We ran HSE03+SOC on the In₂SnS (110) surface in I4̄2d, no. 122 (t_film = 4.4 Å) and found that its calculated lowest direct bandgap is 1.720 eV.

We ran HISS on the (110) face of lithium orthoniobate (Li₃NbO₄) in Pmn2₁, no. 31 (t_film = 8.5 Å) and found that its calculated lowest direct bandgap is 7.430 eV.

We ran HSE12s on ScAgTe2 in P2/m and found that its calculated lowest direct bandgap is 1.528 eV.

When the MgAl₂GeO₆ (001) surface in C2/c, no. 15 (t_film = 10.0 Å) is calculated with HISS, the calculated lowest direct bandgap is 5.416 eV.

We ran HSE on Ag₄SiSe₄ in Cm, no. 8 and found that its calculated lowest direct bandgap is 1.414 eV.

When the CdZn₂S₃ (100) surface in Imm2, no. 44 (t_film = 9.7 Å) is calculated with HISS, the calculated lowest direct bandgap is 3.610 eV.

We ran HSE12s on the CaLaAgTe₃ (001) surface in P2₁/m, no. 11 (t_film = 9.5 Å) and found that its calculated lowest direct bandgap is 1.476 eV.

When the NaMgSb (001) surface in P4/nmm, no. 129 (t_film = 7.6 Å) is calculated with r2SCAN+D4, the calculated lowest direct bandgap is 1.797 eV.